First-principles data

c-indium sesquioxide, point defect Ta(In), at the 24d position, 6 × O at ⟨d⟩ = 2.19 Å, all Δμ = 0 relative to the elements; rev-vdW-DF2 with HSE06 band edges (remark: not checked against measurements); formation energy ΔEf with the Fermi level at the center of the bandgap: -6.29 eV; q minimizing the formation energy E_f(q) at EF = Eg/2 above the VBM: 2 e